According to GGA-PBEsol, RuCoIrNiSi8 (Pmm2) (remark: doubtful: the cell and its end members may not have kept one structure) has an enthalpy of mixing ΔH$_{mix}$ from the Pmmm end members RuCo$_2$NiSi$_8$ and RuIr$_2$NiSi$_8$ of 2.319 meV atom⁻¹.